First-principles data

Task: estimate the PBEsol result for cubic titanium disulphide ([001]–[110] shear strain: +1.12%).
Answer: E_strained − E_unstrained 0.287 meV per atom and tangential stress 0.455 GPa

Task: estimate the r2SCAN result for beta-UCdO4 (uniaxial strain ∥ [001]: +1.6%).
Answer: E_strained − E_unstrained 2.834 meV per atom and uniaxial tensile stress (negative in compression) 3.955 GPa

Q: What does MACE-MPA-0 (machine-learned potential) give for a sheet of HfZrTaS6 (+2.4% biaxial strain in its plane)?
A: The E_strained − E_unstrained is 12.47 meV per atom and the average in-plane stress (tensile positive) is 2.104 N/m.

Task: estimate the r2SCAN result for monoclinic Ag2HgSiS3Te [Cm, #8] ((010) plane strained biaxially by +2%, remaining dimensions unchanged).
Answer: E_strained − E_unstrained 6.933 meV per atom and direction-averaged in-plane stress σ_ip (positive for tension) 2.262 GPa

Q: What does PBEsol give for In3AlGaPAs4 [C2] (-1.5% biaxial strain in the (100) plane)?
A: The E_strained − E_unstrained is 3.500 meV per atom and the direction-averaged in-plane stress σ_ip (positive for tension) is -1.416 GPa.

Q: What does SevenNet-0 (machine-learned potential) give for Cd2Hg2STe3 [P3m1] (+1% biaxial strain in the (0001) plane, other dimensions held)?
A: The E_strained − E_unstrained is 1.571 meV per atom and the direction-averaged in-plane stress σ_ip (positive for tension) is 0.721 GPa.

Task: estimate the r2SCAN result for tetragonal HfTiCu [P4/nmm, #129] ((110) plane strained biaxially by +1.5%, remaining dimensions unchanged) (remark: doubtful).
Answer: E_strained − E_unstrained 6.180 meV per atom

Task: estimate the r2SCAN result for tetragonal La2NiGa10 [I4/mmm, #139] ((100) biaxial strain, ε = +1%) (remark: doubtful).
Answer: E_strained − E_unstrained 0.952 meV per atom

Q: What does PET-OMat-S (machine-learned potential) give for rhombohedral SnSi8C [R3m, #160] (uniaxial strain ∥ [11-20]: -2.4%)?
A: The E_strained − E_unstrained is 3.957 meV per atom and the uniaxial tensile stress (negative in compression) is -2.620 GPa.

Task: estimate the rev-vdW-DF2 result for trigonal WMo3Se3Te5 [P3m1, #156] ((0001) biaxial strain, ε = -3%) (remark: doubtful).
Answer: E_strained − E_unstrained 24.89 meV per atom

Q: What does r2SCAN give for tetragonal Ga3Al2As5 [I-4m2, #119] ((001) biaxial strain, ε = -1%)?
A: The E_strained − E_unstrained is 1.858 meV per atom and the direction-averaged in-plane stress σ_ip (positive for tension) is -1.273 GPa.

Q: What does PET-OMat-S (machine-learned potential) give for monoclinic ZrTi2NiSi4 [Pm, #6] ((001) biaxial strain, ε = -2.4%)?
A: The E_strained − E_unstrained is 10.61 meV per atom and the direction-averaged in-plane stress σ_ip (positive for tension) is -4.745 GPa.

Q: What does PBEsol give for alpha-PbO2-type germanium oxide [Pbcn, #60] ((010) biaxial strain, ε = -1%)?
A: The E_strained − E_unstrained is 2.851 meV per atom and the direction-averaged in-plane stress σ_ip (positive for tension) is -4.575 GPa.

Q: What does MACE-MPA-0 (machine-learned potential) give for Ba2TlPCl2 [P-6m2] (-1.5% uniaxial strain along [1-100])?
A: The E_strained − E_unstrained is 0.394 meV per atom and the uniaxial tensile stress (negative in compression) is -0.344 GPa.

Task: estimate the rigid-ion Morse (force field) result for cubic Li2ZnTi3O8 [P213, #198] ((001) biaxial strain, ε = -1.6%).
Answer: E_strained − E_unstrained 3.166 meV per atom and direction-averaged in-plane stress σ_ip (positive for tension) -3.064 GPa

Task: estimate the BEEF-vdW result for tetragonal TiGeSe [P4/nmm, #129] (ε = +1% along [100], all other strain components zero).
Answer: E_strained − E_unstrained 0.962 meV per atom and uniaxial tensile stress (negative in compression) 1.895 GPa